{"compound": "Co2 La1 O6 Y1", "space_group": "Pmc21", "method": "r2SCAN+U", "elastic constant (C44) [GPa]": 127, "elastic constant (C55) [GPa]": 116, "elastic constant (C66) [GPa]": 102}